Computed values

Q: What does RPBE ΔSCF on r2SCAN+rVV10 geometries give for a C atom (in C8H8O2Ru; bonded to O and Ru, and to 3 Mo of the surface) of reacted tricarbonyl(1,3-cyclohexadiene)ruthenium (split into C8H8O2Ru (on Mo and O) and CO (on Mo)) on Mo(110)-(2×1) with 0.5 ML of O in threefold hollow sites (at a coverage of 0.89/nm²) (remark: not checked against measurements; other products may be lower)?
A: The core-level C 1s binding-energy shift (relative to C bonded to O and Ru in gaseous Ru(chd)(CO)3, after adding the adsorbate-free surface's work function) is -2.62 eV.

Task: estimate the PBEsol ΔSCF on r2SCAN+rVV10 geometries result for a surface O atom (bonded to Si, and to Hf of the adsorbate; 0.3 Å below the adsorbate-free surface's top heavy atom) beside the adsorbed product of the step O-HfCl3* + H2O → O-HfCl2(OH)* + HCl (earlier: HfCl4 binds at O-H and loses Cl as HCl) on hydroxylated α-cristobalite SiO$_{2}$(101) (single silanols, 4.9 OH/nm²) (at a coverage of 0.61/nm²) (remark: its lab check passed, but had no case like this; the product may have lower forms).
Answer: oxygen 1s ionisation energy referred to the adsorbate-free surface's vacuum level after calibration against a single measured line 537.45 eV and ΔBE(O 1s) vs. the substrate peak -0.50 eV

Q: What does HSE give for molybdenum at a substitutional site ($\mathrm{Mo_{Si}}$) in diamond cubic silicon (space group Fd$\bar{3}$m) (charge 0, spin 1, about Td symmetry, nucleus: Si with 3 Si at 2.35 Å and 1 Mo at 2.45 Å, 2.45 Å from the atom with the most spin, mean of 4 alike)?
A: The site spin magnetisation (Voronoi-cell integration) is -0.005 electrons, the s-orbital spin population in the atom's PAW sphere is -0.009 electrons, the l = 1 component of the spin population in the atom's PAW sphere is -0.031 electrons and the d-orbital spin population in the atom's PAW sphere is 0.010 electrons.

Task: estimate the RPBE on r2SCAN geometries result for amorphous Ta$_{50}$N$_{32}$O$_{18}$ with one Ta atom replaced by Ir (avg. over sites) (remark: not checked against measurements; a learned potential made the glass; some hops differ from the host atom's; sites were chosen for an easy hop of the host's atom).
Answer: dopant–vacancy pair binding energy, adjacent Ta vacancy, positive if attractive 0.48 eV

Q: What does rev-vdW-DF2//r2SCAN+rVV10 give for the reaction Et2S → C2H5S* + C2H5* (Et2S = diethyl sulfide) on clean W(110) surface (in-plane cell area 1.13 nm²) (remark: not checked against measurements)?
A: The ΔE, separated reactants → adsorbed products is -3.23 eV.

Q: What does HSE give for Cl on O's site in amorphous In-Zn oxide (In:Zn = 1:3) (at an O site originally bonded to Zn at 1.92 Å, Zn at 2.15 Å, In at 2.17 Å, In at 2.43 Å) (remark: a learned potential made the glass; not checked against measurements; one site in one model)?
A: The energy of reaction of ½Cl$_{2}$ with the oxygen vacancy of charge 0 to give a filled site of charge +1 (Fermi level at the bottom of the conduction band, negative if energetically favourable) is -1.65 eV and the energy of reaction of ½Cl$_{2}$ with the oxygen vacancy of charge +2 to give a filled site of charge +1 (Fermi level at the bottom of the conduction band, negative if energetically favourable) is -1.53 eV.

Task: estimate the r2SCAN+rVV10 result for a C atom (in C6H12; bonded to 3 H and C; one of 2 alike) of reacted 3-hexyne (turned into C6H11 (with H from the slab, on H and Ru)) on Ru(0001) surface with a monolayer of hydrogen adsorbed at fcc hollow sites (at a coverage of 0.99/nm²) (remark: other products may be lower).
Answer: bond length d(C-H) 1.09 Å, bond distance R(C–C) 1.52 Å and height above the topmost non-hydrogen atom of the adsorbate-free surface 3.6 Å

Q: What does r2SCAN + dilute-defect thermodynamics give for a calcium-on-aluminum antisite ($\mathrm{Ca_{Al}}$) in Al$_{2}$Ca (space group Fd$\bar{3}$m) (remark: not checked against measurements)?
A: The apparent defect formation energy at 300 °C, stoichiometric composition is 2.01 eV, the effective defect formation energy E$_{f}$,eff from the local Arrhenius slope of concentration at 300 °C, off-stoichiometric with 0.2 at.% excess Al is 3.35 eV and the effective defect formation energy E$_{f}$,eff from the local Arrhenius slope of concentration at 300 °C, off-stoichiometric with 0.2 at.% excess Ca is 0.00 eV.

Q: What does r2SCAN+rVV10 give for Br on Se's site in monoclinic As2Se3 (space group P21/c) (on the 4e site with 2 As neighbours at a mean 2.43 Å)?
A: The Bader charge of the Br atom in charge state +1 is -0.38 e, the Bader charge of the Br atom in charge state 0 is -0.42 e and the Bader charge of the Br atom in charge state -1 is -0.54 e.

Task: estimate the HSE06 on r2SCAN geometries result for an O atom (bonded to 1 Ga and 3 Zn; 1.71 Å from the defect) at interstitial H (charge +1; as a hydroxyl; nearest metals Ga at 2.3 Å, Zn at 2.5 Å, Zn at 2.6 Å, Ga at 2.6 Å and Zn at 2.8 Å) in melt-quenched amorphous InGaZnO$_{4}$ (quench rate 270 K/ps) (remark: such values missed their lab check; a learned potential made the glass; includes a lasting rearrangement of the glass).
Answer: ¹⁷O C_Q -1.66 MHz

Task: estimate the r2SCAN+rVV10 result for an inhibitor layer of trimethoxy(phenyl)silane (bound by SiPh(OMe)3 + H* → SiC8H11O2* + CH4O) on amorphous Al$_{2}$O$_{3}$ with 7.2 OH per 100 Å² of surface (lateral cell area 1.11 nm², 0.9 molecules per square nanometre) (remark: one patch of a glass that a learned potential made; sensitive to the site; the slab has a lower form).
Answer: average Si-O bond length to the surface 1.59 Å, mean Q$_{Bader}$ of a molecule's largest adsorbed fragment 0.84 e and supercell dipole moment change from the uninhibited surface, positive when the positive end points to the vacuum 0.00 e Å

Task: estimate the B2GP-PLYP-D3(BJ)//ωB97X-D3(BJ) result for the gas-phase dissociative ionization e⁻ + GaMe(OMe)2 → GaMe(OMe) + OCH3⁺ (rearranged) + 2 e⁻ (remark: not checked against measurements).
Answer: thermodynamic threshold (T = 0 K) 11.08 eV